bare Si(100), with buckled dimers (p(2×2)) versus amorphous Al2O3 with 7.2 OH per nm², initial uptake of SiH4 with no inhibitor, precursor at 10 Pa | transition-state theory on rev-vdW-DF2//r2SCAN+rVV10 (no better than guessing on published processes) (remark: this method missed its lab check on sticking probabilities; first steps on ideal surfaces, not a film's selectivity; one patch of a glass that a learned potential made; the limits are for a further step that takes 1 s or no time; the slab has a lower form; this approach missed its lab check on selectivity; uptake on Al2O3 is rough) | lower limit of the log10 uptake rate ratio (bare Si/Al2O3) at 600 °C: 1.4